Calculated properties

Compound  Space group  System  Method  Atomic volume [A^3/atom]
YPt2SnP  P4/nmm  -  PET-MAD-S 1.6 (machine-learned potential)  20
Ti5C2N3  C2/m  +1% biaxial strain in the (001) plane  PET-OMat-S (machine-learned potential)  10
InCuO  Cmme  -  GGA-PBEsol  17
TiTaO4  Pmn21  -  PET-OMat-S (machine-learned potential)  11
MgSnN2  R3m  +3% biaxial strain in the (11-20) plane  PET-MAD-S 1.6 (machine-learned potential)  15
LaPdCu4  R3m  -  PET-OMat-S (machine-learned potential)  16
Ge5STe4  I4/mmm  -  PET-OMat-S (machine-learned potential)  26
Fe2Co2PdNi  Cm  -  PET-OMat-S (machine-learned potential)  12